First-principles data

cubic RuAl (#221), substitutional Fe on the Ru sublattice at an anti-phase boundary on (112), R = 1/2[11-1], after in-plane sliding away from the ideal structure
functional: PBEsol on r²SCAN geometries
remark: not checked against measurements; this method finds another magnetic state
ΔE_seg (site adjacent to the fault plane, nearest position, negative = segregation favored): -0.359 eV

amorphous La2O3/amorphous SiO2 heterostructure, O atom (bonded to 1 Si at 1.61 Å and 2 La at 2.59 to 2.63 Å; 0.6 Å into the amorphous La2O3 from the interface) in a stack
functional: HSE06 ΔSCF
remark: atoms' shifts narrowly missed their lab check; one small model of the interface
core-level shift (CLS) of O 1s from its mean binding energy at interior sites of the amorphous La2O3: 1.69 eV

bare Ru(0001), reaction HfCl4 → HfCl3* + Cl* at a full inhibitor layer of butanoic acid (bound by nPrCOOH → C4H7O2* + ½ H2; 6.3 per nm²), 1.57 nm² cell, gas at 10 Pa
functional: transition-state theory on optB88-vdW//r²SCAN+rVV10
remark: not checked against measurements; from a constrained structure, not a true saddle; the inhibitors move aside, over an unknown barrier; with estimated vibrations
E_a(from adsorbed state, 250 °C) in the Arrhenius rate law: 3.33 eV
log10 of the surface reaction rate constant relative to the adsorbed state, k in s⁻¹, T = 250 °C: -20.1
log10 of the fraction of impinging molecules that react at 250 °C: -33.3

first transition state in the aqueous cleavage of the Zr-N bond of Zr(OH)3-NHZr(OH)3 (a cluster model of the oxidised surface of a nitride of Zr) by HF with H3O⁺, 3 further explicit waters, etchant at 1 mol/L, its parts already together, a path on which the metal first binds the new group; at this point: Zr-F forms
functional: ωB97M-V/SMD//B3LYP-D4
Zr–N(leaving group) Wiberg bond index: 0.51
IAO partial charge of the central Zr: 1.79 e
IAO charge q(N) of the leaving atom: -0.95 e
Wiberg bond order of the Zr–F bond being formed: 0.08

amorphous SiO2 with 4.1 OH per nm², reaction OctSH → C8H17S* + H* (by S-H scission, opening one of the surface's Si-O bonds; OctSH = 1-octanethiol), 2.90 nm² cell
functional: r²SCAN+rVV10
remark: this method missed its lab check on barriers; a lower path may exist; one patch of a glass that a learned potential made; the slab has a lower form
energy barrier with respect to the adsorbed state: 1.80 eV
TS energy relative to separated reactants: 0.76 eV

gaseous Al2(C2H6NO)2(Et)4 in the saturated vapor over solid Al2(C2H6NO)2(Et)4 (C2H6NO has SMILES NCC[O-]), molecular crystal, space group P21/c, Z = 2 in the primitive cell
functional: r²SCAN+rVV10//rev-vdW-DF2
remark: the same calculation in rev-vdW-DF2 missed its lab check on differences between like compounds; melting and decomposition are ignored
gas-phase mole fraction at the 1 Torr saturation temperature: 0.95

corundum (Al2O3), chromium-for-aluminum substitution, overall spin moment 4 μB when the defect charge is -1, 5 μB when it is -2
functional: DD-r²SCAN
generalised configuration coordinate offset ΔQ between the -1 and -2 charge states: 3.32 amu^½ Å
largest atom displacement on changing charge state, -1/-2: 0.40 Å

SiMe3Cl adsorbed on amorphous InGaZnO4 with 6.9 OH per nm², coverage 0.86 per nm², intact
functional: r²SCAN+rVV10
remark: partly dissociated, with a bond stretched by over 18%; one small patch, and a learned potential made the glass; the surface is metastable, as it has a lower form; at best metastable, as a reacted form is lower in r2SCAN+rVV10
surface deformation energy: 0.75 eV
adsorbate preparation energy: 2.05 eV
interaction energy (E_int) of the distorted fragments, adsorbate and surface: -3.63 eV
change in nonlocal dispersion energy on adsorption: -0.50 eV

AlMe2Cl adsorbed on AlN(10-10), with one F on each top Al and one H on each top N, molecular adsorbate, areal density 1.08 nm⁻²
functional: RPBE-D3//r²SCAN+rVV10
remark: not checked against measurements; counts from the monomer, though the vapour can be largely dimers
electronic adsorption energy ΔE_ads, exothermic negative: -0.91 eV

dissociation step Mo(NH)(CO)(ad) → Mo(NH)(ad) + CO(ad) on β-Mo2N(001) with mixed Mo/N termination
functional: r²SCAN+rVV10//rev-vdW-DF2
remark: the same calculation in rev-vdW-DF2 missed its lab check; an earlier saddle may be higher
forward activation barrier from the adsorbed reactant: 0.79 eV

SiO2-covered Si(001) (model #2), O atom (bonded to 2 Si at 1.62 to 1.64 Å with an angle of 145°; 4.3 Å from the defect's centre; 0.9 Å into the amorphous SiO2 from the interface) at an O vacancy (charge 0; 0.9 Å into the Si from the interface) in a stack
functional: HSE06 ΔSCF
remark: atoms' shifts narrowly missed their lab check; one small model of the interface
O 1s binding energy shift relative to the average inside the defect-free amorphous SiO2: -0.45 eV

Ga-substituted 3C-SiC (F-43m, 1.56% of the C sublattice, dopant concentration 7.6×10²⁰ cm⁻³), neutral dopants on a regular lattice, r2SCAN cell of the dopant-free crystal, SOC off
functional: LAK on r²SCAN geometries
remark: not checked against measurements
calculated mean energy of the second-lowest minority-spin impurity band in the gap (above the valence band edge): 1.36 eV
calculated bottom of the second-lowest minority-spin impurity band in the gap (above the valence band edge): 1.22 eV
calculated top of the second-lowest minority-spin impurity band in the gap (above the valence band edge): 1.51 eV
filling of the second-lowest minority-spin impurity band in the gap: 52 %
share on Ga of the second-lowest minority-spin impurity band in the gap: 30 %
projected weight on the gallium dopant's neighbours of the second-lowest minority-spin impurity band in the band gap: 26 %

Ti at the Σ3 (112)[1-10] symmetric tilt grain boundary in fcc Cu, substituting for Cu, 3.19 solute atoms per nm²
functional: r2SCAN
nearest-neighbor Ti-Cu distance (shortest): 2.47 Å
Q_Bader of solute Ti: 1.42 e
dilation normal to the GB plane relative to the clean GB: 0.20 Å

the reactant complex of the gas-phase protolysis TiCl4 + HN(CH3)2 → Ti(N(CH3)2)Cl3 + HCl, singlet
functional: ωB97X-D3(BJ)
hydrogen–chlorine distance for the bond that the reaction forms: 2.91 Å
Mayer bond order (MBO) of the H–Cl bond created during the reaction: 0.00

gaseous BO2⁻, singlet, anion of: boron dioxide
functional: ωB97X-D3(BJ)
B–O distance (center to ligand): 1.264 Å
angle between two B–O bonds: 180 deg

the gas-phase dissociative electron attachment e⁻ + tBuSH → (CH3)2CSH⁻ + CH3, parent molecule: tert-butanethiol
functional: B2GP-PLYP-D3(BJ)//ωB97X-D3(BJ)
remark: not checked against measurements
thermochemical threshold E_th(0 K): 2.87 eV

monoclinic InAl7N8 (#8), potassium-for-indium substitution, chemically ordered alloy
functional: DD-RSH-CAM
max. stable charge state q: 2 e
lowest stable defect charge state: -2 e

gas-phase DEA reaction TeCl(NH2) + e⁻ → Te(NH2) + Cl⁻
functional: PBE0-D3(BJ)//ωB97X-D3(BJ)
remark: not checked against measurements
thermochemical threshold E_th(0 K): -0.73 eV

decomposition of adsorbed CH2CCC to adsorbed CH2C and C2 over Ni/Si-terminated NiSi(111) with 13.0 preadsorbed silicon atoms per square nanometer, supercell area of 1.16 nm²
functional: harmonic transition-state theory on RPBE//rev-vdW-DF2
remark: the surface itself rearranges
log10 k_fwd (s⁻¹) at 200 °C: -0.9
log10 k_fwd (s⁻¹) at 300 °C: 1.8
log10 k_fwd (s⁻¹) at 400 °C: 3.6
lg(k_rev/s⁻¹) at 300 °C, site-normalised, unit coverages: 4.2

C–N bond scission of adsorbed CN to C* and N* on Mo(111)
functional: rev-vdW-DF2
transition-state C–N bond length for the bond being broken: 1.98 Å
rigid-slab imaginary frequency at the first-order saddle point, given as a positive number: 291 cm-1
net Bader charge on the adsorbate in the activated complex: -2.08 e
E_ZPE(TS) − E_ZPE(IS): -0.05 eV

ordinary Ga–O bond in the vicinity of the interface of amorphous HfO2 on amorphous InGaZn4O7, 2.1 Å into the amorphous InGaZn4O7 from interface 1, total charge 0, reaction: Ga-O + H2 → Ga-H + H-O
functional: r²SCAN+rVV10
remark: one path at one site in one model; not checked against measurements
forward activation energy: 0.25 eV

S atom loss from gaseous WSCl to form WCl
functional: PBE0-D3(BJ)//ωB97X-D3(BJ)
remark: not checked against measurements
BDE at 0 K: 5.47 eV

rutile TiO2 with 2 Ti replaced by Al and 1 oxygen vacancy in a supercell of 16 formula units, lowest-energy configuration found, (101) film epitaxially strained to SnO2, space group P1, ideal rutile axes, single domain at 0 K and constant strain
functional: LDA
remark: the same calculation in r2SCAN+rVV10 missed its lab check; the rutile cell can't hold a distortion that may lower it; for one orientation of the dopants; undoped rutile TiO2 comes out much too soft
large-signal out-of-plane permittivity over ±1 MV/cm: 82.0
out-of-plane polarization change ΔP_⊥ under a field of 1 MV/cm applied in the stiffer sense: 6.75 μC/cm²
out-of-plane energy storage density at 1 MV/cm (stiffer polarity): 3.31 J/cm³

bare W(110) slab, reaction MoO2Cl2 → MoOCl2* + O* at a full inhibitor layer of pyridine (bound by pyridine → C5H4N* + ½ H2; 4.7 per nm²), less one molecule per cell,, surface cell area 1.48 nm²
functional: r²SCAN+rVV10
remark: the inhibitors move aside, over an unknown barrier
interatomic distance between the reacting molybdenum and oxygen atoms at the transition state: 2.54 Å
interatomic distance between the reacting molybdenum and tungsten atoms at the transition state: 2.65 Å
interatomic distance between the reacting oxygen and tungsten atoms at the transition state: 3.05 Å

hydrogenated amorphous silicon carbon nitride (SiCN:H) with 39 at.% H (model composition Si36N22C28H54), reaction Si-H + NH3 → Si-NH2 + H2 of one molecule with one Si-H bond, one representative 1.49 Å bond, attacked Si coordinated by 2 H and 2 C, leaving H by 1 Si
functional: r²SCAN on r²SCAN+rVV10 geometries
remark: barely checked against measurements; the glass is a bond-switching model; probably about 0.2 eV too low, to judge by coupled cluster on molecules; includes a lasting rearrangement of the glass
reaction barrier measured from the free molecule and the empty glass: 2.00 eV

a-InGaZnO (In:Ga:Zn = 1:1:4), O atom (bonded to 1 In, 1 Ga and 2 Zn at 1.84 to 2.24 Å), pristine, quenched model 2
functional: r²SCAN with semicore states
remark: such values missed their lab check; a learned potential made the glass
electric quadrupole coupling constant C_Q of the O-17 nucleus: 3.29 MHz

zinc blende GaN with Zr on 6.25% of the cation sites and compensating vacancies on 2.08% of the cation sites, stress-free, one quasi-random Ga44Zr3N48 cell
functional: LDA
remark: not checked against measurements
energy relative to the wurtzite-type (B4) structure: 19.8 meV per formula unit

symmetric [1-10] tilt grain boundary on the (331) plane in rutile SnO2
functional: HSE06
remark: not checked against measurements; a lower structure may exist
excess energy of the grain boundary per unit area: 1.804 J m-2

gaseous ZrEt⁻, triplet, anion of: ethylzirconium
functional: B2GP-PLYP-D3(BJ)//ωB97X-D3(BJ)
remark: the singlet is spin-contaminated, so the true gap is probably about twice this; spin-contaminated
triplet-to-singlet electronic energy change: 0.25 eV

m-HfO2, carbon-for-oxygen substitution neighboring a hydrogen interstitial, charge +3, on the O site with 3 Hf at 2.04 to 2.14 Å, atom: C with 1 H at 1.08 Å, 2 O at 1.44 to 1.46 Å and 3 Hf at 2.35 to 2.71 Å, part of the defect
functional: r²SCAN ΔSCF
remark: such values missed their lab check
C 1s core-level binding energy shift relative to interstitial C in charge state +4: -4.47 eV
C 1s BE shift due to initial-state effects, relative to the C_i defect at q = +4: -3.81 eV
final-state contribution to the C 1s core-level shift relative to interstitial C in charge state +4: -0.66 eV

acid hydrolysis of the Si–N bond in the silicon nitride cluster model Si(OH)3-NHSiH3 by H3O⁺ in aqueous solution, 3 extra explicit H2O, [etchant] = 1 M, associative pathway
functional: DLPNO-CCSD(T)/CBS//B3LYP-D4 plus ωB97M-V/SMD solvation
remark: this method missed its lab check
free energy of the pre-reaction complex with respect to the isolated reactants at 25 °C: 26.4 kJ/mol
relative Gibbs energy of TS1 (Si-O formation, 25 °C, separated reactants taken as zero): 37.9 kJ/mol
ΔG of the first intermediate (adduct) vs. separated reactants at 25 °C: 22.3 kJ/mol
second-intermediate free energy referenced to the free reactants (adduct, 25 °C): 39.7 kJ/mol
free energy at 25 °C of the third activated complex (cleavage of the Si-N bond) with the separated reactants taken as zero: 48.2 kJ/mol
relative Gibbs energy of the post-reaction complex (25 °C, separated reactants as zero): -28.2 kJ/mol

adsorbate-free m-HfO2(-111), reaction Hf(HCOO)* + HCOOH(g) → Hf(HCOO)2* + H* (on O) at a top Hf atom (originally bonded to 6 O), 1.31 nm² supercell
functional: HSE06-D3(BJ)//r²SCAN+rVV10
remark: not checked against measurements; a state may be metastable
ligand-uptake reaction energy: -1.84 eV